First-principles data

| Formula | System | Functional | Mean length of the stretching bonds [Å] |
|---|---|---|---|
| SiO2(101) (α-cristobalite, 4.9 single silanols/nm²) | band of the O-H stretch of weakly hydrogen-bonded OH bonded to Si (the lower in wavenumber of 2 such; 4 modes per cell) at the reacting site before the step O-H* + HfCp2Cl2 → O-Hf(C5H5)2Cl* + HCl, in-plane cell area of 1.6 nm² | DFT (PBEsol) | 0.985 |